Calculated properties

Q: What does DFT-r2SCAN give for Ag2Cr2SiS6 [C2/m, No. 12]?
A: The field gradient Vzz (Ag) is -20.1 ×10²¹ V/m², the field gradient's asymmetry (Ag) is 0.06, the field gradient Vzz (Cr) is 1.50 ×10²¹ V/m², the field gradient's asymmetry (Cr) is 0.38, the quadrupole coupling size (Cr) is 5.42 MHz and the highest NQR line (Cr) is 2.78 MHz.

Q: What does DFT-r2SCAN give for Sr2Ag3Ga [Pmm2, No. 25]?
A: The field gradient Vzz (Ga) is 9.02 ×10²¹ V/m², the field gradient's asymmetry (Ga) is 0.11, the quadrupole coupling size (Ga) is 37.3 MHz and the highest NQR line (Ga) is 18.7 MHz.